* reduced-density amorphous InGaZnO<sub>4</sub> (ρ = 5.53 g cm⁻³), In atom (bonded to 6 O; 2.72 Å from the defect) at an O vacancy holding two H (charge +2; as one H on metal and a hydroxyl; the missing O was bonded to 1 In and 2 Ga; nearest metals Ga at 1.7 Å, In at 2.2 Å, Ga at 2.5 Å, Zn at 3.0 Å and Ga at 3.5 Å): LAK on r²SCAN geometries (remark: such values missed their lab check, which had only other elements; a learned potential made the glass) quadrupole coupling C_Q of ¹¹⁵In 180 MHz